First-principles data

anatase TiO2, cobalt-for-titanium substitution (Co_Ti), charge -1, spin 2, about Cs symmetry, nucleus: Ti with 6 O at 1.87 to 2.00 Å, 3.78 Å from the atom with the most spin
functional: HSE
remark: hardly checked against measurements for such a metal
smallest-magnitude principal value of the ⁴⁷Ti hyperfine tensor: -0.58 MHz
intermediate-magnitude principal value of the ⁴⁷Ti hyperfine tensor: -0.73 MHz
largest-magnitude principal value of the ⁴⁷Ti hyperfine tensor: -1.33 MHz
core contribution to A_iso(⁴⁷Ti): 0.24 MHz